## HgCuAgSiS₄ in I4̄
HSE results
calculated E_g^dir: 1.50 eV